Task: estimate the r2SCAN result for CaTiGeO5 in C2/c (remark: has imaginary modes).
Answer: ion-clamped dielectric constant 4.32, refractive index (RI) 2.08, birefringence δ 0.203, reflectance R (hν < Eg) 0.123, clamped-ion polarisability 12.1 Å³ per formula unit and maximum polar LO phonon wavenumber 861 cm-1

Q: What does r²SCAN and r²SCAN+rVV10 give for SrAgSbTe3 in P21/m?
A: The ion-clamped dielectric constant is 12.6, the ε_ionic is 33.0, the refractive index (RI) is 3.56, the birefringence δ is 0.643, the reflectance R (hν < Eg) is 0.315 and the clamped-ion polarisability is 35.8 Å³ per formula unit.

Task: estimate the r2SCAN result for Al2GeS4 in Cccm, No. 66 (remark: has imaginary modes).
Answer: ion-clamped dielectric constant 7.67, refractive index (RI) 2.77, birefringence δ 0.275, reflectance R (hν < Eg) 0.220, clamped-ion polarisability 24.1 Å³ per formula unit and maximum polar LO phonon wavenumber 514 cm-1

Task: estimate the r2SCAN result for Ag3F3O3W in R3, No. 146.
Answer: ion-clamped dielectric constant 4.01, ε_ionic 12.0, refractive index (RI) 2.00, birefringence δ 0.194, reflectance R (hν < Eg) 0.111 and clamped-ion polarisability 16.8 Å³ per formula unit

Task: estimate the r2SCAN result for Nd2O2Se (neodymium oxyselenide) in P-3m1, No. 164.
Answer: ion-clamped dielectric constant 5.20, ε_ionic 8.50, refractive index (RI) 2.28, birefringence δ 0.013, reflectance R (hν < Eg) 0.152 and clamped-ion polarisability 13.6 Å³ per formula unit

Task: estimate the r2SCAN result for CoSi3P3 in P21.
Answer: ion-clamped dielectric constant 16.3, ε_ionic 3.27, refractive index (RI) 4.04, birefringence δ 0.111, reflectance R (hν < Eg) 0.364 and clamped-ion polarisability 21.4 Å³ per formula unit

Task: estimate the HSE06 result for leiteite zinc metaarsenite.
Answer: ion-clamped dielectric constant 3.65, refractive index (RI) 1.91, birefringence δ 0.114, reflectance R (hν < Eg) 0.098 and clamped-ion polarisability 11.1 Å³ per formula unit
Measurements on it find a refractive index of 1.87 (leiteite, single crystal, at 589 nm, least principal value).

Q: What does HSE06 give for Y2Be2FeSi2O10 in P21/c?
A: The ion-clamped dielectric constant is 3.30, the refractive index (RI) is 1.82, the birefringence δ is 0.038, the reflectance R (hν < Eg) is 0.084 and the clamped-ion polarisability is 18.3 Å³ per formula unit.

Task: estimate the r2SCAN result for H-lanthanum borate.
Answer: ion-clamped dielectric constant 3.49, ε_ionic 10.5, refractive index (RI) 1.87, birefringence δ 0.149, reflectance R (hν < Eg) 0.091 and clamped-ion polarisability 6.96 Å³ per formula unit
Experiment gives LaBO3 (Pnma) a refractive index of 1.856 (at 589 nm, middle principal value).

Q: What does r²SCAN+U and HSE06 give for Ba5Mn3O12F in P63/m?
A: The ion-clamped dielectric constant is 3.31, the ε_ionic is 8.19, the refractive index (RI) is 1.82, the birefringence δ is 0.017, the reflectance R (hν < Eg) is 0.084 and the clamped-ion polarisability is 38.1 Å³ per formula unit.

Q: What does r²SCAN and r²SCAN+rVV10 give for RbDy2CuSe4 in Cmcm?
A: The ion-clamped dielectric constant is 6.55, the ε_ionic is 7.69, the refractive index (RI) is 2.56, the birefringence δ is 0.211, the reflectance R (hν < Eg) is 0.192 and the clamped-ion polarisability is 31.9 Å³ per formula unit.

Q: What does r2SCAN give for Hf2O7Sr3 in Ccce, No. 68 (remark: has imaginary modes)?
A: The ion-clamped dielectric constant is 3.89, the refractive index (RI) is 1.97, the birefringence δ is 0.017, the reflectance R (hν < Eg) is 0.107, the clamped-ion polarisability is 20.5 Å³ per formula unit and the maximum polar LO phonon wavenumber is 734 cm-1.

Q: What does HSE06 give for CaF7P in P-1, No. 2?
A: The ion-clamped dielectric constant is 1.97, the refractive index (RI) is 1.41, the birefringence δ is 0.016, the reflectance R (hν < Eg) is 0.028 and the clamped-ion polarisability is 6.21 Å³ per formula unit.

Q: What does HSE06 give for Ag2F7Zr in C2/c, No. 15?
A: The ion-clamped dielectric constant is 5.51, the refractive index (RI) is 2.35, the birefringence δ is 1.574, the reflectance R (hν < Eg) is 0.162 and the clamped-ion polarisability is 17.2 Å³ per formula unit.

Q: What does PBEsol+U give for double perovskite Ba2CoO6W?
A: The ion-clamped dielectric constant is 5.30, the ε_ionic is 18.5, the refractive index (RI) is 2.30, the birefringence δ is 0.000, the reflectance R (hν < Eg) is 0.155 and the clamped-ion polarisability is 18.5 Å³ per formula unit.

Q: What does HSE06 give for As2FeInO8 in I-4m2, No. 119?
A: The ion-clamped dielectric constant is 4.10, the refractive index (RI) is 2.03, the birefringence δ is 0.167, the reflectance R (hν < Eg) is 0.115 and the clamped-ion polarisability is 16.7 Å³ per formula unit.